When neutral antisite selenium on the silver sublattice in Ag$_{2}$SbTe$_{2}$Se (#8) (36-atom host supercell) is calculated with HSE12s (remark: doubtful: the average over energy may be far from the value at the Fermi level itself, and can even change the other way), the near-Fermi-level density of states (DOS, window half-width ≈ 0.4 eV) is 0.484 states/eV per atom. When Zr$_{5}$N$_{2}$ (#2) is calculated with HSE06, the near-Fermi-level density of states (DOS, window half-width ≈ 0.4 eV) is 0.464 states/eV per atom. When Ge substituting for Al (site 3 of 5) in Sr2MgAl7 (P-4m2) (1 in 28) is calculated with r2SCAN, the near-Fermi-level density of states (DOS, window half-width ≈ 0.4 eV) is 0.241 states/eV per atom. We ran r2SCAN on MoNbS$_{2}$Se$_{2}$ (#12) and found that its near-Fermi-level density of states (DOS, window half-width ≈ 0.4 eV) is 0.508 states/eV per atom.